Calculated properties

hybrid DFT (HSE06) gives Ca₂Mg₂SiGe [#74] an energy of mixing ΔE_mix (reference states: CaMgGe and CaMgSi, both in space group P4/nmm) of 0.150 meV per atom.